{"formula": "rutile-type rhodium dioxide", "xc": "DFT-r2SCAN", "theoretical density [g/cc]": 7.18, "formation energy with respect to competing phases [meV/atom]": -206, "cohesive energy [eV atom⁻¹]": 4.66, "D(E_F) [per eV per atom]": 0.44, "experiment": "density = 7.19 g/cm³"}
{"formula": "tetragonal Y2Th6C", "sg": "I4/mmm", "xc": "r2SCAN+rVV10", "bulk elastic modulus [GPa]": 46}